First-principles data

In the lab, Ge (Fd-3m) shows a defect level above the valence band of 0.16 eV (for Mn, double acceptor, first level (0/-)) and a defect level below the conduction band of 0.37 eV (for Mn, double acceptor, A2- state, resistivity). When a Mn_Ge center in diamond-cubic Ge (net spin 4 μB at charge -1 and 5 μB at charge -2) is calculated with DFT (r2SCAN) (remark: this method missed its lab check), the (−1/−2) double acceptor level above the valence band is 0.37 eV and the (−1/−2) double acceptor level below the conduction band is 0.08 eV.
We ran r²SCAN+rVV10 on W on As's site in As2Se3 in C2/m (on the 4i site with 6 Se neighbours at a mean 2.68 Å) and found that its W–As nearest-neighbour bond length for charge -4 is 2.39 Å and its W displacement from the ideal lattice site, charge state -4 is 0.51 Å.
We ran r²SCAN+rVV10 on a free-standing (110) film of 12 cation layers cut from rock salt (Fm-3m) MgO (bare) (remark: not checked against measurements; the k-mesh can miss a band edge) and found that its electron affinity from the bulk CBM, averaged over both surfaces is 0.09 eV.
When an In atom (neighbours O at 2.05, 2.11, 2.15, 2.17 and 2.20 Å; nearest metal Zn at 3.01 Å; 2.26 Å from the defect) at an O vacancy (charge +2; the missing O was bonded to 2 In, 1 Ga and 1 Zn; nearest metals In at 2.3 Å, In at 2.3 Å, Zn at 2.5 Å, Ga at 2.9 Å and Ga at 3.2 Å) in InGaZnO4 in the amorphous state is calculated with DFT (r2SCAN) (remark: such values missed their lab check, which had only other elements; a learned potential made the glass), the ¹¹⁵In nuclear quadrupole coupling constant (C_Q) is 323 MHz and the EFG tensor asymmetry is 0.60.
When gaseous WO2Br (name: bromodioxotungsten) is calculated with PBE0-D3(BJ)//ωB97X-D3(BJ) (remark: not checked against measurements), the IE_v is 9.91 eV, the IP_ad is 9.32 eV, the vertical electron affinity EA_v is 2.29 eV, the adiabatic electron affinity is 2.44 eV and the vertical photodetachment energy of the anion is 2.56 eV.
When the gas-phase reaction Pt(EtCp)Me3 → PtMe3 + EtCp is calculated with PBE0-D3(BJ), the d_min(Pt-C) to the leaving ligand in the reactant is 2.303 Å, the d_max(Pt-C) to the leaving ligand in the reactant is 2.328 Å, the total Wiberg-Mayer bond order to the leaving ligand is 0.84, the Bader charge of the leaving ligand in the reactant is -0.16 e and the electronic bond dissociation energy without fragment relaxation is 462 kJ/mol.
When the gas-phase reaction [Al(vinyl)3]2 → 2 Al(vinyl)3 is calculated with ωB97M(2)//PBE0-D3(BJ) (remark: not checked against measurements), the reaction enthalpy for dissociation at 298 K is 94.3 kJ/mol.
When the aqueous-phase ligand substitution [GaCl2(H2O)4]⁺ + Cl⁻ → [GaCl3(H2O)] + 3 H2O is calculated with LC-ωPBE-D3(BJ)/SMD//B3LYP-D4 with no outer waters (remark: the same calculation in ωB97M-V/SMD missed its lab check; the method's mean absolute error on like measurements is 8.8 log units), the log₁₀ K_bind (25 °C) is 12.9.
We ran HISS on a Si dangling bond backed by three Si atoms near the interface of SiO2 on Si0.75Ge0.25(001) under strain to Si (0.8 Å into the Si0.75Ge0.25 from interface 2, total charge 0, reaction: Si-H → H in one of that atom's back bonds) (remark: one path at one site in one model; the same calculation in HSE06 missed its lab check) and found that its forward activation energy is 1.88 eV, its reverse reaction barrier is 0.37 eV and its ΔE_rxn is 1.51 eV.
We ran DFT (r2SCAN) on vacancy-assisted W migration in TiC in Fm-3m (on Ti's site, paired with a vacancy of Ti) (remark: this method missed its lab check; a lower, disordered structure isn't counted; a lower path may be missing) and found that its activation energy of diffusion at a fixed vacancy concentration is 5.60 eV.
When gaseous TiCl4(thf) (thf: tetrahydrofuran) is calculated with PBE0-D3(BJ), the dipole moment of the molecule, μ is 6.11 D, the highest occupied molecular orbital eigenvalue, ε_HOMO is -8.53 eV, the theoretical HOMO-LUMO separation is 5.27 eV, the vibrational zero-point energy is 329.2 kJ/mol, the molar entropy under standard conditions of pressure, 298 K is 487 J/(mol K) and the strongest IR band position (harmonic) is 435 cm-1.
When polar orthorhombic (Pca21) HfO2 with uncompensated vacancies on 1.56% of the O sites ((111) film at 0% biaxial strain, Hf32O63 cell, uniform polarization reversal through the tetragonal structure) is calculated with r²SCAN+rVV10 (remark: this method missed its lab check; real films switch at far lower fields), the Ec (intrinsic, max. path slope, forward) is 19.4 MV/cm and the Ec,int from the path's maximum slope, backward direction is 19.7 MV/cm.